DFT results

Ga2CoTa (space group Cmcm)
functional: PET-OMat-S (machine-learned potential)
formation energy: -0.21 eV/atom

BiGa (space group Pm-3m)
functional: MACE-MPA-0 (machine-learned potential)
formation energy: 0.09 eV/atom

In2Al5As6Bi (space group R3m)
functional: SCAN+rVV10
remark: doubtful: it includes the strain energy of another functional's geometry
formation energy: -0.38 eV/atom

Au5Ir (space group Cmmm)
functional: BLYP
remark: doubtful: it includes the strain energy of another functional's geometry
formation energy: 0.34 eV/atom

In4NP2Sb (space group P3m1), P3m1 chemical order, 30% hetero-pairs
functional: r2SCAN
formation energy: -0.07 eV/atom

Pb3MgS3Se (space group Pmmm)
functional: PBEsol
formation energy: -0.70 eV/atom

Ba2SrIrO6 (space group Fm-3m)
functional: LDA
remark: doubtful: it includes the strain energy of another functional's geometry
formation energy: -2.38 eV/atom

LiSc2NbO6 (space group P21/c)
functional: PBEsol
formation energy: -3.08 eV/atom

Y2MnNi4Sb3 (space group P-4m2)
functional: LDA
remark: doubtful: it includes the strain energy of another functional's geometry
formation energy: -0.52 eV/atom

SrAu3Ni2 (space group P6/mmm)
functional: HSE06
formation energy: -0.25 eV/atom

BeCs4AsP (space group R3m)
functional: PBEsol
formation energy: -0.38 eV/atom

MgCa3Ge4O12 (space group Pm)
functional: PBEsol
formation energy: -2.32 eV/atom

Hf4SeS3Te4 (space group Cm)
functional: SevenNet-l3i5 (machine-learned potential)
remark: doubtful: it includes the strain energy of another functional's geometry
formation energy: -1.15 eV/atom

BiAlMg2O6 (space group R3)
functional: SCAN+rVV10
formation energy: -2.41 eV/atom

Al4Co5Ge (space group P4/mmm), ferromagnetic order
functional: r2SCAN
remark: doubtful: it includes the strain energy of another functional's geometry
formation energy: -0.45 eV/atom

AlIn2Sb3 (space group Cmcm)
functional: SevenNet-l3i5 (machine-learned potential)
remark: doubtful: it relaxed to a cell whose proportions differ from the given one's by over 8%
formation energy: 0.00 eV/atom

Ge4S2SeTe (space group R3m), R3m chemical order, 10% hetero-pairs
functional: MS1
remark: doubtful: it includes the strain energy of another functional's geometry
formation energy: -0.09 eV/atom

Co9Zr2Hf (space group R-3m)
functional: MACE-MPA-0 (machine-learned potential)
formation energy: -0.26 eV/atom

VFeSb2O8F2 (space group P-1)
functional: PBEsol
formation energy: -1.61 eV/atom

GaNa4Cl5 (space group C2/m)
functional: HSE06
formation energy: -1.66 eV/atom

Ga3InSb3As7 (space group R3m)
functional: PBEsol
formation energy: 0.01 eV/atom

Sc4AsTeSe3 (space group P-1), P-1 chemical order, 44% hetero-pairs
functional: PET-OMAD-S (machine-learned potential)
formation energy: -1.51 eV/atom

GaIr3Mg2 (space group R-3m)
functional: LDA
formation energy: -0.28 eV/atom

Ga7Ni2Sc (space group I4/mmm)
functional: AM05
remark: doubtful: it includes the strain energy of another functional's geometry
formation energy: -0.46 eV/atom

Rh4VMg3 (space group R-3m)
functional: SCAN
remark: doubtful: it includes the strain energy of another functional's geometry
formation energy: -0.60 eV/atom

ZrSnO3 (space group Amm2)
functional: vdW-DF
formation energy: -2.66 eV/atom

Cu4In3Sn3 (space group P3m1)
functional: r2SCAN
formation energy: 0.01 eV/atom

InLa2Te (space group Cmcm)
functional: SCAN+rVV10
formation energy: -1.24 eV/atom

InSc2SrGe (space group I4mm)
functional: PBEsol
formation energy: -0.46 eV/atom

Mn2NiS4 (space group C2/m)
functional: PET-OMat-S (machine-learned potential)
remark: not the ground state
formation energy: -0.54 eV/atom

RhSrNaF6 (space group P312)
functional: PET-MAD-S 1.6 (machine-learned potential)
formation energy: -2.93 eV/atom

Y2MgO4 (space group Cmce)
functional: HSE06
formation energy: -3.36 eV/atom